grain-boundary diffusion of As along the Σ11 (113)[1-10] symmetric tilt boundary of fcc Rh / r²SCAN (remark: this method missed its lab check) / relative energy of substitutional As, referenced to the most stable As state there 0.00 eV / energy of the As–vacancy pair on the Rh lattice sites above the As ground-state configuration there 1.16 eV / energy penalty for As as an interstitial or interstitialcy relative to its most stable state there 1.68 eV